r2SCAN predicts that Li₂AgAsS₄ (I4̄2m) has a mean atomic volume of 20.8 Å³/atom.

r²SCAN+rVV10 gives Y₆Ge₂AsSe₃ (C2/m) an imaginary part of the dielectric constant due to interband transitions at 0.5 eV of 0.86, an imaginary part of the dielectric constant due to interband transitions at 0.75 eV of 1.2, an imaginary part of the dielectric constant due to interband transitions at 1 eV of 2.8, an imaginary part of the dielectric constant due to interband transitions at 1.25 eV of 6.8, an imaginary part of the dielectric constant due to interband transitions at 1.5 eV of 9.6 and an imaginary part of the dielectric constant due to interband transitions at 2 eV of 8.8.

r²SCAN+rVV10 gives BaLaAgTe2S (Cmcm) an effective electron mass in the a direction of 0.39 m_0, an effective electron mass in the b direction of 0.63 m_0 and a me* along c of 0.87 m_0.

r2SCAN predicts that Ba₂SrTeO₆ (Fm3̄m) has an E_form of -2.55 eV per atom.